{"formula": "orthorhombic intermetallic CaLaRhCu", "sg": "Amm2", "xc": "DFT (r2SCAN)", "states at the Fermi level [per eV per atom]": 0.60}